Formula	System	Functional	Remark	Isotropic ¹¹⁵In hyperfine coupling [MHz]	Principal ¹¹⁵In hyperfine value (smallest in size) [MHz]	Principal ¹¹⁵In hyperfine value (middle in size) [MHz]	Principal ¹¹⁵In hyperfine value (largest in size) [MHz]
low-density a-InGaZnO4 model with ρ = 5.24 g·cm⁻³	In atom (neighbours O at 2.14, 2.16, 2.19, 2.22, 2.23 and 2.36 Å; nearest metal Ga at 3.00 Å; 4.99 Å from the defect) at an O vacancy (charge +1; the missing O was bonded to 1 In and 2 Zn; nearest metals Zn at 2.1 Å, Zn at 2.2 Å, In at 2.2 Å, Zn at 3.5 Å and In at 5.0 Å)	r²SCAN	not checked against measurements; a learned potential made the glass; this method's Ga and In couplings were 30 to 70% too small in two measured radicals; the isotropic part lacks core polarization; this form is never the stable one in HSE06	312	307	308	320